First-principles data

When Ba,Nb co-doped antipolar orthorhombic Pbca HfO2 with 3.12% Ba and 6.25% Nb on the cation sites (σ = 0, single SQS configuration, Hf29Nb2BaO64) is calculated with r2SCAN+rVV10, the ECN(Nb) is 6.6, the average length of bonds to Nb is 2.048 Å, the ECN(Hf) is 6.8, the average length of bonds to Hf is 2.135 Å, the ECN(Ba) is 7.0 and the average length of bonds to Ba is 2.490 Å.